DFT-r2SCAN predicts that the Cl dopant at the O site of amorphous In-Ga-O with cation ratio In:Ga = 1:1 (O site originally coordinated by three Ga at 1.85, 1.88 and 2.04 Å, Fermi level at the CBM, relative to ½Cl₂ and ½O₂) (remark: a learned potential made the glass; not checked against measurements; one site in one model) has a formation energy in charge state +1 of 1.88 eV. r²SCAN+rVV10 gives w-Al₀.₈₃Sc₀.₁₇N:In with In at 16.7% of cation sites (σ = 0, monodomain, single SQS configuration, Al₃₂Sc₈In₈N₄₈) (remark: this method missed its lab check) a piezoelectric charge constant d33 of 9.4 pm/V, a piezoelectric charge constant d31 of -3.9 pm/V, a piezoelectric charge constant d15 of -3.7 pm/V and an effective d33,f of a film clamped by its substrate, along c of 6.07 pm/V. rev-vdW-DF2 predicts that the band of the antisymmetric N-C stretch of CH3 bonded to N (mixed with the skeletal bend at Si bonded to C, two N and O; the higher in wavenumber of 2 such; one mode per cell) at the reacting site after the step O-H* + SiMe2(NMe2)2 → O-SiMe(NMe2)2* + CH4 on α-cristobalite SiO2(101) with 4.9 single silanols per nm² (1.6 nm² cell) (remark: not checked against measurements; the product may have lower forms) has an infrared band strength per cell for out-of-plane polarisation of 15 km/mol. LAK + Landauer transport gives the Σ25 (430)[001] symmetric tilt grain boundary in fcc Cu (remark: the same calculation in r2SCAN missed its lab check) an areal resistance of 0.0810 fΩ m², a mean electron reflectivity of 8.62 % and a specific Landauer conductance (per unit area) of 1.065 ×10¹⁵ S/m². CCSD(T)//PBE0-D3(BJ) predicts that the gas-phase reaction BiH3 + NH3 → BiH2(NH2) + H2 (remark: not checked against measurements) has a ΔH_298K for the reaction of 43.6 kJ/mol. DFT-r2SCAN gives a Zn atom (bonded to 4 O; 3.93 Å from the defect) at an O vacancy holding one H (charge +1; as H on metal; the missing O was bonded to 1 Ga and 2 Zn; nearest metals Ga at 1.9 Å, Zn at 2.0 Å, Zn at 2.6 Å, Zn at 2.8 Å and Zn at 2.9 Å) in gallium zinc oxide (amorphous, 1 Ga per 5 Zn) (remark: such values missed their lab check; a learned potential made the glass; includes a lasting rearrangement of the glass) a ⁶⁷Zn quadrupolar coupling constant C_Q of 27.5 MHz and an electric field gradient asymmetry parameter of 0.62. transition-state theory on optB88-vdW//r²SCAN+rVV10 predicts that the reaction C4H9S* + H2 → BuSH + H* at a full inhibitor layer of butanethiol (bound by BuSH + OH* → C4H9S* + H2O; 5.6 per nm²) on Cu2O(100) with 5.6 bridging OH per nm² (a model of copper's native oxide) (1.43 nm² cell, gas at 10 Pa) (remark: r2SCAN+rVV10 missed its lab check on layers' densities and losses; a higher saddle may lie on the way) has a log10 of the rate constant of the reverse reaction in s⁻¹ at 250 °C of 7.5 and a log10 γ (γ = reaction probability per collision) at 250 °C of -19.2. PW6B95-D3(BJ)//ωB97X-D3(BJ) predicts that the vapor-phase oxidative addition (OA) step W(CO)₅ + SiH₂Cl₂ → WH(SiHCl₂)(CO)₅ (remark: the same calculation in ωB97M-V missed its lab check on activation energies) has a ΔH‡ (298 K, singlet path, vs. separated reactants) of -28.8 kJ/mol. PBE0-D3(BJ)//ωB97X-D3(BJ) predicts that MoCl₂Br₂ → MoCl₂Br + Br (gas phase) (remark: not checked against measurements) has a ΔE_diss(0 K) of 2.86 eV. r²SCAN+rVV10 gives a C atom (bonded to 2 H, C and Ga, and to Ti of the surface; one of 2 alike) of intact adsorbed GaEt3 on bare TiN(100) surface (at a coverage of 0.86/nm²) a r(C-H) of 1.10 angstrom, a bonded C–C distance of 1.53 angstrom, a r(C-Ga) of 2.03 angstrom, a length of the C-Ti bond to the substrate of 2.72 angstrom and a height h above the top non-H atom of the adsorbate-free slab of 2.6 angstrom. DFT-PBEsol predicts that Mo (Im3̄m) ((001)[100] shear loading, all other σij = 0) (remark: the same calculation in r2SCAN missed its lab check) has an ideal shear strength τ_max (first peak of true stress vs. strain) of 22.0 GPa. DFT-HSE06 predicts that substitutional O₂ on the S site in freestanding single-layer 1T-HfS₂ (remark: the carrier is lower when delocalised; the same atoms are lower as another defect; one charge is never the lowest in HSE06 (negative U); a charge is only barely stable; such values missed their lab check) has a (2+/1+) double donor level above the valence band of 0.28 eV, a (2+/1+) double donor level below the conduction band of 1.90 eV and a vacuum-referenced (+2/+1) charge transition level of -6.77 eV. RPBE predicts that Ti grown pseudomorphically on Pt(110) (remark: the same calculation in r2SCAN+rVV10 missed its lab check on wetting; the program warned about an electronic state) has a formation energy per atom of monolayer 3 relative to the unstrained bulk metal of -0.25 eV and an energy per atom for the first ML to go subsurface, under the outermost substrate layer of -0.81 eV. PBEsol on rescaled r²SCAN geometries predicts that the point defect Bᵢ in Ti₂AlC (P6₃/mmc) (preferred site, B with 3 Al nearest neighbors, B₂H₆ as B source and H₂ as by-product) (remark: not checked against measurements) has a solution energy without ZPE correction of 0.34 eV and a ZPE-corrected solution energy (ZPE from r2SCAN) of -0.02 eV. DFT-r2SCAN predicts that Ru (P6₃/mmc) (uniaxial tension along [0001] superimposed on a constant hydrostatic pressure of 4 GPa, other stress components relaxed, stress and strain relative to the hydrostatic state) (remark: past the first instability in r2SCAN) has a volumetric strain at a tensile strain of 10% of 6.2 %, a volumetric strain at a tensile strain of 12.5% of 8.0 %, a volumetric strain at a tensile strain of 15% of 9.4 %, a volumetric strain at a tensile strain of 17.5% of 10.9 %, a volumetric strain at a tensile strain of 20% of 12.2 % and a volumetric strain at a tensile strain of 22.5% of 13.6 %. r²SCAN+rVV10 gives Hf(NMe2)4 adsorbed on bare monoclinic HfO2(-111) (coverage 0.76 × 10¹⁴ cm⁻², molecular state) an adsorption-induced deformation energy of the surface of 1.38 eV, a deformation energy of the adsorbate of 2.52 eV, an interaction energy (E_int) of the distorted fragments, adsorbate and surface of -7.80 eV and a nonlocal dispersion contribution to the adsorption energy of -1.17 eV.